Calculated properties

Calculations on the Li(Al)-V(N) complex in aluminum nitride (AlN) (charge 0, spin 1/2, about Cs symmetry, nucleus: Al with 3 N at 1.82 to 1.84 Å, 3.45 Å from the atom with the most spin) with HSE06 (remark: the isotropic part lacks core polarization) yield an a_iso(²⁷Al) of 8.72 MHz and a b(²⁷Al) = (A_∥ − A_iso)/2 of 7.85 MHz.